Calculated properties

amorphous InGaZnO4 of low density (5.24 g/cm³), O atom (bonded to 2 Ga and 1 Zn at 1.81 to 1.97 Å), defect-free, quenched sample 8 by r²SCAN (remark: such values missed their lab check; a learned potential made the glass; the sign means little, as η is near 1) => ¹⁷O QCC (C_Q) 4.39 MHz, asymmetry parameter η of the electric field gradient tensor 0.90